We ran HSE on Sr2Ni3Pd3Sn intermetallic in #1 and found that its theoretical band gap is 0.0 eV.
We ran r²SCAN on Br replacing Se in a sheet of Ga4TeSeS2 (1 of 4 replaced) and found that its length of lattice vector a is 3.802 Å, its b lattice parameter is 6.536 Å, its vertical distance between the top and bottom atoms is 5.029 Å, its average nearest-neighbor distance at the 3-coordinate dopant site is 2.692 Å and its ΔA_atom/A_atom is 1.614 %.